DFT results

When the gas-phase dissociation CoCp(N2) → CoCp + N2 is calculated with ωB97M-V//ωB97X-D3(BJ) (remark: not checked against measurements), the bond dissociation energy at 0 K is 0.87 eV.
When SnO2 (P42/mnm) with Zr on 3.12% of the Sn sites (8.6×10²⁰ cm⁻³) (periodic array of neutral dopants, at the undoped r2SCAN lattice, no spin-orbit coupling) is calculated with LAK on r2SCAN geometries (remark: not checked against measurements), the mean energy of the lowest Zr d level in the conduction band (above the valence band edge) is 4.65 eV, the bottom of the lowest Zr d level in the conduction band (above the valence band edge) is 4.57 eV, the top of the lowest Zr d level in the conduction band (above the valence band edge) is 4.86 eV, the filling of the lowest Zr d level in the conduction band is 0.0 % and the share on Zr of the lowest Zr d level in the conduction band is 60 %.
We ran transition-state theory with Eckart tunneling on CCSD(T)//ωB97X-D3(BJ) on the gas-phase protolysis Al(CH3CH(CH3)O)(CH3)2 + HCl → Al(CH3CH(CH3)O)(CH3)Cl + CH4 (remark: the same calculation in ωB97M-V missed its lab check on rates) and found that its log10 of the rate constant in cm³ molecule⁻¹ s⁻¹ (100 °C, high-pressure limit) is -16.4, its log10 of the rate constant in cm³ molecule⁻¹ s⁻¹ (200 °C, high-pressure limit) is -15.9, its log10 of the rate constant in cm³ molecule⁻¹ s⁻¹ (300 °C, high-pressure limit) is -15.5 and its log10 of the rate constant in cm³ molecule⁻¹ s⁻¹ (400 °C, high-pressure limit) is -15.2.
We ran r2SCAN with semicore states on an O atom (bonded to 1 Ga and 3 Zn at 1.88 to 2.20 Å) in amorphous 2:1:1 indium-gallium-zinc oxide (defect-free, quenched sample 4) (remark: such values missed their lab check; a learned potential made the glass) and found that its quadrupole coupling C_Q of ¹⁷O is 3.44 MHz.
When an In atom (bonded to 5 O; 3.09 Å from the defect) at interstitial H (charge +1; as a hydroxyl; nearest metals Zn at 2.4 Å, Zn at 2.4 Å, In at 2.5 Å, Zn at 2.8 Å and In at 2.9 Å) in amorphous 5:1:6 indium-gallium-zinc oxide is calculated with LAK on r2SCAN geometries (remark: such values missed their lab check, which had only other elements; a learned potential made the glass; the sign means little, as η is near 1), the quadrupole coupling C_Q of ¹¹⁵In is 137 MHz.
We ran scalar-relativistic PBE0 on the Ne + Nb system (two neutral atoms in free space) (lowest electronic state found, relative to the separate atoms) (remark: not checked against measurements) and found that its interaction energy (0.2 Å apart) is 7805.9 eV, its interaction energy (0.25 Å apart) is 4871.2 eV, its interaction energy (0.3 Å apart) is 3177.3 eV, its interaction energy (0.35 Å apart) is 2164.7 eV, its interaction energy (0.4 Å apart) is 1536.3 eV and its interaction energy (0.45 Å apart) is 1127.1 eV.
When an In atom (bonded to 6 O at 2.10 to 2.39 Å) in amorphous In-Ga oxide (In:Ga = 2:1) (defect-free, quenched sample 2) is calculated with r2SCAN with semicore states (remark: such values missed their lab check, which had only other elements; a learned potential made the glass), the quadrupole coupling C_Q of ¹¹⁵In is 227 MHz.
When H interstitial in low-density amorphous InGaZnO4 (4.75 g/cm³) (charge -1, as a hydroxyl whose O is bonded to Ga at 1.93 Å, In at 2.13 Å, with the next O 1.69 Å from H) is calculated with r2SCAN (remark: a learned potential made the glass; this method's wavenumbers just missed their lab check), the harmonic O-H stretch wavenumber is 3051 cm-1, the O-H bond length is 1.000 Å and the Bader charge of H is 0.62 e.
When an As-on-In antisite (AsIn) in CuAu-type In0.5Ga0.5As (net spin 0 μB at charge +2 and 1 μB at charge +1) is calculated with r2SCAN, the mass-weighted displacement ΔQ between the charge states (+2/+1) is 2.12 amu^½ Å and the largest displacement of an atom between the charge states (+2/+1) is 0.10 Å.
When water-induced Ge–O bond scission in aqueous GeCl2(OH)-OGeH3 (a molecular model of GeO2) (3 further explicit waters, in pure water, associative path) is calculated with PBE0-D3(BJ)/SMD//B3LYP-D4 (remark: this method missed its lab check; in ωB97M-V/SMD it lies below a neighboring minimum, so is no barrier from that side), the Gibbs energy of the third transition state relative to the separated reactants (H transfer, 25 °C) is 19.6 kJ/mol.
We ran r2SCAN on an Ga3≡N• dangling bond near the Al2O3/GaN(0001) interface (1.1 Å into the GaN from interface 2, the N face, (000-1), of GaN against Al2O3, total charge 0, reaction: N• + H2 → N-H + H) (remark: one path at one site in one model; the released atom ends up bonded, not free; not checked against measurements) and found that its energy of the final state relative to the neutral dangling bond alone and H2 in the gas is -0.16 eV and its reaction energy from separated reactants to separated products is -0.12 eV.
We ran transition-state theory on rev-vdW-DF2 on r2SCAN+rVV10 geometries on one CO2 molecule in non-crystalline SiBCN with 8 atom % H (represented by Si28B24N54C8H10) (remark: not checked against measurements; the glass is a bond-switching model; for the intact gas, which may also react with the glass; may be too low, as a cell with no path isn't counted; uncertain by an order of magnitude or more; a real film may be far more permeable; in some cells the gas reacts beyond the saddle) and found that its log10 of the permeability in mol/(m s Pa) (dilute gas, 200 °C, median over 3 cells) is -26.3 and its log10 of the permeability in mol/(m s Pa) (dilute gas, 400 °C, median over 3 cells) is -23.1.
We ran r2SCAN with HSE06 band edges on In on Si's site in HfSiO4 (I41/amd) (with the pure elements as reservoirs) (remark: not converged with the cell's size; not checked against measurements) and found that its formation energy with Fermi level in mid gap is 6.49 eV and its most stable charge with Fermi level in mid gap is -1 e.
We ran one-shot HSE06 on r2SCAN+rVV10 orbitals and geometries on a free-standing (101) film of 7 cation layers cut from monoclinic (P21/c) Hf0.5Zr0.5O2 (Hf and Zr in alternate planes, bare) (remark: not checked against measurements; the k-mesh can miss a band edge) and found that its ionisation energy (mean of both faces) is 7.19 eV, its electron affinity (mean of both faces) is 1.48 eV and its theoretical band gap (counting any surface states) is 5.71 eV.
We ran r2SCAN+rVV10 on Hf0.5Zr0.5O2 with the monoclinic P21/c structure, Mn acceptors on 3.12% of the cation sublattice, O-site vacancies (1.56%) providing charge compensation (stress-free, one quasi-random Zr16Hf15MnO63 cell) (remark: not checked against measurements) and found that its mean optical permittivity is 4.72.
When the reaction PH3(g) → PH2* + H* (dissociative adsorption; PH2 goes to the Si atom and H to the As atom) at the two atoms of one dimer (bare Si and bare As) on adsorbate-free Si(001)-(2×1) (2.36 nm² cell) is calculated with r2SCAN+rVV10, the length of the new P-Si bond in the product is 2.26 Å and the length of the new H-As bond in the product is 1.51 Å.
We ran r2SCAN-D4//ωB97X-D3(BJ) on dissociative ionization of gaseous PdOF into PdO + F⁺ + 2 e⁻ by electron impact (remark: not checked against measurements) and found that its thermochemical threshold energy at 0 K is 21.76 eV.
When the aqueous cleavage of the Ge-H bond of Ge(GeH3)2(SiH3)-H (a cluster model of SiGe) by HF (3 further explicit waters, etchant at 1 mol/L, direct path with no adduct) is calculated with r2SCAN-D4/SMD//B3LYP-D4 (remark: this method missed its lab check; ωB97M-V's barriers for Ge and SiGe are far above those from measured etch rates), the Gibbs energy barrier at 25 °C (largest rise from the reactants or any minimum reached first) is 133.2 kJ/mol and the log10 of the Eyring rate per bond in s⁻¹ (25 °C, 1 mol/L of etchant) is -10.5.
When an O atom (bonded to 1 In and 3 Zn at 1.95 to 2.15 Å) in amorphous In-Zn-O with In:Zn = 1:3 (defect-free, quenched sample 2) is calculated with r2SCAN (remark: such values missed their lab check; a learned potential made the glass), the quadrupole coupling C_Q of ¹⁷O is 2.88 MHz and the field-gradient asymmetry η is 0.75.
We ran r2SCAN + Landauer transport on Si_Al substitution at the Σ3 (112)[1-10] STGB in CsCl-type RuAl (1.15 solute atoms per nm²) (remark: this method missed its lab check on pure metals' clean boundaries; the solute hardly binds there; the solute's site lies off the boundary plane; may not be converged) and found that its specific resistance added to the clean boundary's is 0.011 fΩ m², its specific resistance is 0.666 fΩ m², its mean electron reflection probability is 47.6 % and its Landauer conductance per area is 0.7141 ×10¹⁵ S/m².
When a tin–oxygen divacancy (VSn–VO) in rutile tin(IV) oxide (P42/mnm, #136) (charge -1, spin 1/2, about C1 symmetry, nucleus: O with 2 Sn at 2.07 to 2.09 Å, with the most spin) is calculated with r2SCAN on HSE06 geometries, the quadrupole coupling eQVzz/h of ¹⁷O is -13.0 MHz and the net spin on the atom (in its Voronoi cell) is 0.852 electrons.
When a Gd substitutional (GdC) in diamond (carbon) (charge -1, no free-carrier scattering, 1e20 defects/cm³) is calculated with PBEsol (partly with r2SCAN force constants) + T-matrix and Boltzmann transport (remark: the same calculation in r2SCAN missed its lab check on dopants that give free carriers; from a small supercell, whose images affect the defect strongly), the mean phonon-defect scattering rate from the force-constant change alone (4 THz) is 6.8 ns⁻¹, the mean phonon-defect scattering rate from the force-constant change alone (6 THz) is 98 ns⁻¹, the mean phonon-defect scattering rate from the force-constant change alone (8 THz) is 870 ns⁻¹, the mean phonon-defect scattering rate from the force-constant change alone (12 THz) is 120 ns⁻¹, the mean phonon-defect scattering rate from the force-constant change alone (16 THz) is 180 ns⁻¹ and the mean phonon-defect scattering rate from the force-constant change alone (24 THz) is 130 ns⁻¹.
When Rh(CH2CHCH2)(CO)2* → Rh(CH2CHCH2)(CO)* + CO* on Rh(111) is calculated with harmonic transition-state theory on r2SCAN+rVV10//rev-vdW-DF2 (remark: the same calculation in rev-vdW-DF2 missed its lab check on barriers; the slab's lower magnetic state isn't used), the log10 of the forward rate constant in s⁻¹ (200 °C) is 10.8, the log10 of the forward rate constant in s⁻¹ (300 °C) is 11.3, the log10 of the forward rate constant in s⁻¹ (400 °C) is 11.6, the log10 of the backward rate constant in s⁻¹ (300 °C, per site at unit coverages) is 9.9 and the log10 of the reaction probability per collision from the gas (300 °C) is 0.0.
When the gas-phase dissociation AlMe(hfac) → AlMe + hfac (hfac: hexafluoroacetylacetonato) is calculated with ωB97M-V//ωB97X-D3(BJ) (remark: not checked against measurements), the bond dissociation energy at 0 K is 5.22 eV.
When ZrO2 with the monoclinic P21/c structure, Co acceptors on 3.12% of the cation sublattice, O-site vacancies (1.56%) providing charge compensation (stress-free, one quasi-random Zr31CoO63 cell) is calculated with r2SCAN (remark: not checked against measurements), the theoretical band gap (counting any defect levels) is 2.23 eV.
When the first transition structure in the reaction where the OH⁻ anion cleaves the Si–N bond of Si(OH)3–NH2 (a molecular model of silicon nitride) in water (1 further explicit water, etchant at 1 mol/L, associative path; at this point: Si-O forms and H transfer) is calculated with ωB97M-V/SMD//B3LYP-D4, the Si-N Wiberg bond order (bond to the leaving group) is 0.80, the intrinsic atomic orbital charge on the central Si is 1.85 e, the intrinsic atomic orbital charge on the leaving N is -1.06 e and the Si-O Wiberg bond order (forming bond) is 0.21.
We ran r2SCAN+rVV10 on orthorhombic Pca2₁ HfO2 ((101) film at +1% biaxial strain, uniform polarization reversal with oxygen crossing the cation planes, through Pbcm) and found that its volume per cation site (at the transition state) is 32.99 Å³ and its theoretical band gap (at the transition state) is 4.83 eV.
We ran r2SCAN on a Ge dangling bond (backed by three Ge) near the interface of SiO2 on Ge(001) (1.1 Å into the Ge from interface 2, total charge 0, reaction: Ge• + H2 → Ge-H + H) (remark: one path at one site in one model; a doubtful saddle; no saddle lies above both ends; not checked against measurements) and found that its forward barrier is 1.53 eV.
We ran rev-vdW-DF2 on Mo in place of one Si atom in the top plane of the Si-terminated C49-TiSi2(021) surface (axes a < c < b) (remark: this method missed its lab check on pure metals; the real surface would probably be partly covered by its own adatoms; metastable, as the impurity lies lower away from the site) and found that its substitution energy (Mo taken from solid Mo, Si returned to solid Si) is 2.02 eV and its segregation energy (from the like site 5.4 Å deep, negative if this site is favored) is 0.50 eV.
When Al(CH3)F2* → AlF2* + CH3* on Mo(110) is calculated with r2SCAN+rVV10//rev-vdW-DF2 (remark: the same calculation in rev-vdW-DF2 missed its lab check; no saddle, as the path falls straight to the products), the energy of the proposed path's top above the adsorbed reactant is 0.02 eV and the energy of the proposed path's top relative to the gas-phase reactant is -2.13 eV.
We ran ωB97X-D3(BJ) on the gas-phase reaction WF6 + Si(NH2)3 → WF5 + SiF(NH2)3 (second reactant: a molecular model of a K centre, which is a threefold Si with an unpaired electron; surface modeled: silicon nitride) (remark: the pair has a much lower bound form, so the molecule may stay on the site instead) and found that its reaction entropy at 298 K and 1 bar is 32.6 J/(mol K) and its zero-point contribution to the reaction enthalpy is 1.7 kJ/mol.
When one ruthenium atom on free-standing monolayer 1H-MoS2 with one molybdenum vacancy (at the transition state for passing through) is calculated with r2SCAN+rVV10, the distance from the sheet's mid-plane is 2.00 Å, the Bader charge of Ru is 0.61 e, the Hirshfeld moment of Ru is 1.09 μB, the net spin moment is 2 μB, the shortest Ru-S distance is 2.17 Å and the deformation energy of the sheet is 0.51 eV.